First-principles data

According to r2SCAN with a full core hole, an O atom (of a hydroxyl; neighbours Zn at 2.04 Å (which has 4 O), Zn at 2.05 Å (4 O), Zn at 2.12 Å (4 O); H at 0.979 Å; 0.98 Å from the defect) at interstitial H (charge +1; as a hydroxyl; nearest metals Zn at 2.3 Å, Zn at 2.4 Å, Ga at 2.5 Å, Zn at 2.5 Å and Zn at 2.5 Å) in amorphous Ga-Zn oxide (Ga:Zn = 1:2) (1 eV broadening, energy scale calibrated to ZnO's measured peak) (remark: not checked against measurements; a learned potential made the glass) has an absolute height of the 1st of 2 peaks in the oxygen K-edge absorption spectrum of 1.30 Mb and an oxygen K-edge photoabsorption cross section at peak 2 of 2 of 1.33 Mb.